DFT results

- F-covered Ge(111) with one adatom bound to each topmost Ge, etch step (*Ge)GeF3 + H2O(g) → *GeH + GeF3(OH)(g) (H2O breaking the last Ge-Ge back bond; once the site has reacted with 2 F2), 1.25 nm² surface cell: HSE06-D3(BJ)//r²SCAN+rVV10 (remark: r2SCAN+rVV10 missed its lab check on barriers; a higher saddle may lie on the way; an adsorbed atom starts beneath the surface; may include the relief of strain in an etched pit; other bonds change too) transition-state energy relative to the adsorbed products 0.80 eV
- NH2/NH-terminated β-Si3N4(10-10) (4.5 NH2/nm², 4.5 NH/nm²), etch step (*N)SiF3 + H2O(g) → *NH + SiF3(OH)(g) (H2O breaking the last Si-N back bond; once the site has reacted with 2 HF; the site also has a dative bond to *NH2), 1.32 nm² surface cell: r²SCAN+rVV10 (remark: this method missed its lab check on barriers; a higher saddle may lie on the way; the by-product is still bonded) transition-state energy relative to the adsorbed products 1.27 eV, effective barrier (largest energy rise from an earlier to a later state along the pathway, including desorption) 1.09 eV
- hexagonal La2O3(0001) hydroxylated to 10.0 OH/nm², reaction O-H* + InMe3 → O-InMe2* + CH4 (first ligand exchange), 1.20 nm² surface cell: HSE06-D3(BJ)//r²SCAN+rVV10 (remark: r2SCAN+rVV10 missed its lab check on barriers; other bonds change too) barrier for the back reaction of the adsorbed products 1.29 eV
- Si dangling bond backed by three C near the nitrided SiO2/4H-SiC interface on the polar faces, 0.7 Å into the 4H-SiC from interface 1, the Si face, (0001), of 4H-SiC against nitrided SiO2, total charge +1, reaction: Si-H → bare Si + H on a nearby anion: DFT-HSE06 (remark: one path at one site in one model; this method missed its lab check) reverse activation energy 0.97 eV
- Si(100)-(2×1), with one H on each dimer atom, etch step (*Si)2(*SiH)Si• + SF4(g) → (*Si)2(*SiH)SiF + SF3(g) (the dangling bond taking F from SF4), 1.18 nm² cell: HSE06-D3(BJ)//r²SCAN+rVV10 (remark: this method missed its lab check on barriers; its electronic state is in doubt; semilocal DFT tends to lower or remove radicals' barriers) transition-state energy relative to the adsorbed products 1.79 eV
- GaN(10-10), with one NH2 on each top Ga and one H on each top N, reaction NH2* + H2S → SH* + NH3 (surface group's replacement), 0.99 nm² cell: r²SCAN+rVV10 (remark: not checked against measurements; a higher saddle may lie on the way; the saddle covers only a later part of the step; the saddle covers only part of the step) barrier for the back reaction of the adsorbed products 1.27 eV
- oxygen vacancy (V_O) close to the interface between amorphous HfO2 and amorphous SiO2 (model 2), 2.6 Å into the amorphous HfO2 from interface 1, total charge 0, reaction: the O vacancy + H2 → 2 H on its cations: r²SCAN+rVV10 (remark: one path at one site in one model; the products have a lower arrangement; not checked against measurements) reverse activation energy 2.41 eV, ΔE = E_final − E_initial -1.78 eV
- unmodified (001) face of monoclinic-phase HfO2, etch step *HfF2 + HF(g) → *HfF2-F + H (on 1 O), where F is shared with Hf (HF splitting its H-F bond; once the site has reacted with 2 HF), 1.06 nm² surface cell: RPBE//r²SCAN+rVV10 (remark: not checked against measurements; a barrierless path may exist; a higher saddle may lie on the way; a lower path may exist; the product is barely a minimum; the saddle covers only a later part of the step; the saddle covers only part of the step; the saddle may be that of another motion; the surface is metastable, as it has a lower form) reverse activation energy 0.02 eV
- otherwise clean (10-10)-oriented Al0.25Ga0.75N surface, reaction NH3(g) + CH3* → NH2* + CH4(g) (exchange with a surface group; the molecule's H atom bonds to the surface group's C atom, and the rest of the molecule stays on the surface) at a surface Ga atom, adjacent N-H group, surface supercell of 1.29 nm²: rev-vdW-DF2//r²SCAN+rVV10 (remark: not checked against measurements; a higher saddle may lie on the way; one random arrangement of the alloy; the barrier may be largely the molecule's release from another site; the saddle covers only a later part of the step; the saddle covers only part of the step) barrier for the back reaction of the adsorbed products 0.55 eV
- regular Ga-O bond in the near-interface region of Al2SiO5 on the (0001) surface of GaN, 0.1 Å into the amorphous Al2SiO5 from interface 1, the Ga face, (0001), of GaN against Al2SiO5, total charge 0, reaction: Ga-O + H2 → Ga-H + H-O: DFT-HSE06 (remark: one path at one site in one model; the products have a lower arrangement; not checked against measurements) reverse activation energy 0.30 eV, ΔE = E_final − E_initial 0.88 eV
- unsaturated bond on a Ga atom bonded to three As atoms, close to the interface of HfO2 on GaAs(110), 1.0 Å into the GaAs from interface 2, the lower (110) face of GaAs against HfO2, total charge 0, reaction: Ga• + H2O → Ga-OH + H: DFT-HSE06 (remark: one path at one site in one model; the dangling bond's spin starts on another atom; the released atom ends up bonded, not free; not checked against measurements) reverse activation energy 0.92 eV
- chlorinated rutile TiO2(110) surface with 2.6 terminal and 2.6 bridging Cl atoms per nm², etch step *TiCl2 + *O + HF(g) + HF(g) → *TiCl2-F + *O-H + HF(g), where F is shared with Ti (HF splitting its H-F bond over TiCl2 and O, with a second HF as the proton's relay), before the step, one Ti at the site has bonded neighbors O at 1.83, 1.84, 1.96, 2.01 Å and Cl at 2.47, 2.50 Å, simulation cell area 1.15 nm²: HSE06-D3(BJ)//r²SCAN+rVV10 (remark: not checked against measurements; a barrierless path may exist; a higher saddle may lie on the way; includes the strain of a crowded layer; other bonds change too; sensitive to the slab's thickness; the barrier may be largely the molecule's release from another site; the product isn't quite the equation's; the saddle covers only a later part of the step; the saddle covers only part of the step) ETS − E_products(ads) 1.44 eV
- bare ZnS(110) of the F4̄3m zinc-blende polymorph, etch step *SH + *SH → *S + H2S(g) (H2S forming from SH and a neighbouring SH; once the site has reacted with 2 HCl), 1.22 nm² surface cell: ωB97M-V//r²SCAN+rVV10 (remark: not checked against measurements; a higher saddle may lie on the way; a spin crossing wasn't calculated; other bonds change too; the initial surface may have a lower form; the path doesn't form the gaseous product; the saddle covers only a later part of the step; the saddle covers only part of the step) ETS − E_products(ads) 1.12 eV
- unpassivated GaAs(110) surface, etch step *GaBr + Br2(g) → *GaBr-Br + Br (on 1 As), where Br is shared with Ga (Br2 splitting its Br-Br bond; once the site has reacted with 1 Br2), 1.35 nm² surface cell: HSE06-D3(BJ)//r²SCAN+rVV10 (remark: not checked against measurements; a barrierless path may exist; a higher saddle may lie on the way; a lower path may exist; the molecule first splits at other atoms; the saddle covers only a later part of the step; the saddle covers only part of the step) reverse activation energy 0.17 eV
- clean Si(001)-2×1 with +1.5% in-plane biaxial strain, reaction As (adatom) + Si (top layer) → As (top layer) + Si (adatom) (an adatom's exchange into the top layer), 2.44 nm² surface cell: HSE06-D3(BJ)//r²SCAN+rVV10 (remark: not checked against measurements; a bare dimer is flat rather than buckled in some state; a structure isn't fully relaxed; on this stretched face a flat dimer may be lower; the path was followed in a higher electronic state) activation energy of the reverse step, largest rise from a minimum to a saddle 1.49 eV
- clean InP(001)-2×4 with mixed dimers, reaction Si2H6(g) → SiH3* + SiH3* (dissociative adsorption; SiH3 goes to the P atom and SiH3 to the In atom) at the two atoms of one dimer (bare In and bare P), 2.77 nm² cell: rev-vdW-DF2//r²SCAN+rVV10 (remark: r2SCAN+rVV10 missed its lab check on barriers; the path's product lies well above the lowest) reverse activation energy 0.68 eV
- Si dangling bond back-bonded to two O atoms and one Si atom near the SiO2/Si0.75Ge0.25(110) interface (Si0.75Ge0.25 strained to Si), 1.4 Å into the amorphous SiO2 from interface 1, total charge 0, reaction: Si• + NH3 → Si-NH2 + H: r²SCAN+rVV10 (remark: one path at one site in one model; the bonds that change differ from those named; the released atom ends up bonded, not free; only one step of a longer route, starting from an intermediate; not checked against measurements) reverse activation energy 0.58 eV
- Re(0001) + 3.8 Br nm⁻² (terrace), etch step *ReBr3 + *Br → ReBr4(g) (the Re is an adatom, and takes Br from the terrace), 1.05 nm² surface cell: r²SCAN+rVV10 (remark: not checked against measurements; a structure isn't fully relaxed; other bonds change too; the saddle covers only part of the step) barrier for the reverse step, starting from an intermediate 1.01 eV
- dangling bond of N3≡Ga• type near the SiO2 interface with both polar faces of GaN, 0.7 Å into the GaN from interface 1, the Ga face, (0001), of GaN against SiO2, total charge 0, reaction: Ga• + HCl → Ga-Cl + H: r²SCAN+rVV10 (remark: one path at one site in one model; the released atom ends up bonded, not free; an end point may not be fully relaxed; the climb out of an intermediate well exceeds this barrier; more than one step, with one saddle converged; not checked against measurements) reverse activation energy 0.27 eV
- three-coordinated Ge defect (2 × Ge, 1 × O neighbors) near the interface of Ge(001) with Al2O3, 0.9 Å into the Ge from interface 1, the upper (001) face of Ge against Al2O3, total charge -1, reaction: Ge-H + H in a bond of the channel → bare Ge + H2: DFT-HSE06 (remark: one path at one site in one model; not checked against measurements) reverse activation energy 1.60 eV
- AlN(10-10), with one NH2 on each top Al and one H on each top N, etch step *Al + *NH2 + HCl(g) + H2O(g) → *Al-Cl + H2O(g) + NH3(g) (HCl turning NH2 into NH3, with H2O as the proton's relay), 0.93 nm² cell: r²SCAN+rVV10 (remark: not checked against measurements; a higher saddle may lie on the way; the saddle covers only a later part of the step; the saddle covers only part of the step) transition-state energy relative to the adsorbed products 0.83 eV
- hydroxylated α-Al2O3(0001), with 15.3 bridging OH per nm², reaction O-H* + Al2Cl6 → O-Al2Cl5* + HCl (first ligand exchange), 1.37 nm² cell: HSE06-D3(BJ)//r²SCAN+rVV10 (remark: r2SCAN+rVV10 missed its lab check on barriers; a barrierless path may exist; a higher saddle may lie on the way; other bonds change too) transition-state energy relative to the adsorbed products 0.63 eV
- α-cristobalite SiO2(101) with 4.9 NH2 per nm², etch step (*O)3Si(NH2) + HF(g) → (*O)2SiF(NH2) + *OH (HF breaking the Si-O back bond), 1.63 nm² surface cell: HSE06-D3(BJ)//r²SCAN+rVV10 (remark: r2SCAN+rVV10 missed its lab check on barriers; a higher saddle may lie on the way; the saddle covers only a later part of the step; the saddle covers only part of the step; the surface is metastable, as it has a lower form) reverse activation energy 0.58 eV
- a Si dangling bond (backed by three O) near the interface of SiO2 on Si(110), 4.3 Å into the amorphous SiO2 from interface 2, total charge 0, reaction: Si-H + HF → Si-F + H2: DFT-HSE06 (remark: one path at one site in one model; not checked against measurements) reverse activation energy 2.60 eV